First-principles data

formula & system & method & remark & transition level above valence band (-1/-3) [eV] \\
\hline
tetragonal SnO & pair made of a Sn monovacancy and a K-for-Sn substitution (VSn–KSn) & DFT (r2SCAN) & the host may rearrange around K_Sn–v_Sn(-1); at or just beyond a band edge in HSE06 & -0.26 \\